Simulation summary

We ran GGA-PBE on orthorhombic ordered TiNCl0.5Br0.5 (Pmm2, no. 25) (remark: doubtful) and found that its electron effective mass is 0.33 m0.
We ran PBE+D3(BJ) on a 2D form of ordered Sb2S1.5Te1.5 (strained +1% along both in-plane axes) and found that its electron effective mass is 0.15 m0.
When ZB indium monophosphide ([110] axis strained uniaxially by +1.5%) is calculated with RPBE, the electron effective mass is 0.05 m0. When unstrained InP (zincblende, F-43m) is measured, the electron mass is 0.077 m_e (300 K).
When cubic barium titanium oxide (Pm-3m, no. 221) ([110] axis strained uniaxially by +1%) is calculated with vdW-DF-C09, the electron effective mass is 0.56 m0. As measured, BaTiO3 (P4mm) has an electron mass of 6.5 m_e (n-type).
When trigonal ordered In0.125Ga0.625Al0.25Se (P3m1, no. 156) (+3% (0001) biaxial strain) is calculated with PBE+D3(BJ), the electron effective mass is 0.09 m0.
We ran DFT-LDA on monoclinic Mg5Ge3O8 (Cm, no. 8) (1 GPa) (remark: doubtful: the cell isn't fully relaxed) and found that its electron effective mass is 0.43 m0.
When cubic NaCaIn3P4 (P-43m, no. 215) is calculated with GGA-PBE, the electron effective mass is 0.07 m0.
We ran PBE+D3(BJ) on monoclinic GeSi2N4 (P21/m, no. 11) (+1.5% shear deformation between [010] and [100]) (remark: doubtful) and found that its electron effective mass is 0.51 m0.
When monoclinic ordered Cd0.25Mg0.75Te (Cm, no. 8) is calculated with PBE+D3(BJ), the electron effective mass is 0.15 m0.
When monoclinic ordered MgGe0.5Si0.5O3 (Cc, no. 9) is calculated with WC, the electron effective mass is 0.41 m0.
We ran WC on Ga2AlPAs2 (I-4m2) and found that its electron effective mass is 0.08 m0.
When orthorhombic sodium metagermanate (Cmc21, no. 36) (+0.75% (001) biaxial strain) is calculated with GGA-PBE, the electron effective mass is 0.43 m0.
We ran DFT-LDA on Tl2SiF6 (Fm-3m) and found that its electron effective mass is 0.48 m0.
We ran r2SCAN+SOC on a 2D form of aluminium monoselenide (in the unit cell of GaSe) and found that its electron effective mass is 0.49 m0.
When orthorhombic MnNiF4 (Cmmm, no. 65) is calculated with GGA-PBE (remark: doubtful), the electron effective mass is 2.45 m0.
We ran r2SCAN+rVV10 on tetragonal ordered Ba0.5Sr0.5ZrO3 (P4/mmm, no. 123) (+3.6% shear deformation between [100] and [001]) (remark: doubtful: the result may have an error that comes from the set-up or the analysis) and found that its electron effective mass is 0.51 m0.
When monoclinic Cd6S3Se2Te (Cm, no. 8) is calculated with GGA-PBEsol (remark: doubtful: the differences between the cells may be largely numerical noise or rounding), the electron effective mass is 0.08 m0.
When orthorhombic Ba3Ti2PbO9 (Cmmm, no. 65) is calculated with WC, the electron effective mass is 0.47 m0.
When FeSi-type ruthenium monosilicide is calculated with GGA-PBEsol (remark: doubtful: the gap is so narrow that the bands may be inverted), the electron effective mass is 0.93 m0.
We ran GGA-PBEsol on tetragonal strontium aluminum niobate (P4/mmm, no. 123) and found that its electron effective mass is 0.82 m0.
We ran rev-vdW-DF2 on tetragonal tellurium(II) bromide (P42/mnm, no. 136) (in the unit cell of TeI2) and found that its electron effective mass is 0.38 m0.
When rhombohedral ordered Sn0.125Si0.875C (R3m, no. 160) is calculated with GFN1-xTB (tight binding), the electron effective mass is 0.50 m0.
We ran GGA-PBE on rhombohedral Cd3Sc2O6 (R3m, no. 160) and found that its electron effective mass is 0.28 m0.
When alpha-Si3N4 (P31c) (+3% biaxial strain in the (0001) plane) is calculated with GGA-PBE, the electron effective mass is 0.39 m0. Experiment gives Si3N4 (amorphous) an electron mass of 0.5 m_e (film, approximate value).